We ran SCAN on CoIr2Al3 [P-3m1, No. 164] (remark: doubtful: it includes the strain energy of another functional's geometry) and found that its energy of mixing from CoAl and IrAl in the Pm-3m structure is -16.56 meV/atom.